[r2SCAN meta-GGA] cubic diamond (C), substitutional selenium (Se_C), in its lowest form at each charge: (2+/+) double donor level above the valence band = 2.28 eV, pressure coefficient of the energy separation from the VBM up to the (+2/+1) level = 5 meV/GPa, d[EC − ε(+2/+1)]/dP = 0 meV/GPa
[r2SCAN+SOC + Boltzmann transport with a constant relaxation time] rock salt ScSb, r2SCAN structure (remark: the same calculation in r2SCAN missed its lab check on Hall coefficients for a constant mean free path; without dispersion, so weakly bound layers or chains may lie too far apart; the mean Hall coefficient's sign depends on the scattering that is assumed): weak-field ordinary Hall coefficient at 295 K = 2.07 ×10⁻¹⁰ m³/C
[r2SCAN+rVV10//rev-vdW-DF2] elementary step CH2CO* + * → CH2C* + O* on Ru(10-11) (remark: the same calculation in rev-vdW-DF2 missed its lab check): energy barrier for the surface reaction from the adsorbed initial state = 0.84 eV, energy of the activated complex relative to the reactant in the gas phase = -2.03 eV
[r2SCAN meta-GGA] a-In-Zn-O (cation ratio In:Zn = 2:1), Zn atom (bonded to 4 O at 1.94 to 2.07 Å), defect-free, quenched sample 2 (remark: such values missed their lab check; a learned potential made the glass): ⁶⁷Zn quadrupolar coupling constant C_Q = 17.4 MHz, quadrupole asymmetry parameter η = 0.69